{"compound": "Mg2BeS3", "space_group": "Cmc21", "method": "hybrid DFT (HSE06)", "net moment [μB/atom]": 0.00}